{"compound": "baddeleyite (zirconium dioxide)", "system": "niobium replacing zirconium adjacent to yttrium replacing zirconium, charge +1, spin 1/2, about C1 symmetry, nucleus: Nb with 7 O at 1.89 to 2.28 Å, part of the defect, 3.69 Å from the atom with the most spin", "method": "DD-PBE0 on HSE06 geometries", "remark": "not checked against measurements; the sign means little, as η is near 1", "⁹³Nb quadrupole coupling constant e²Qq/h [MHz]": -70.3}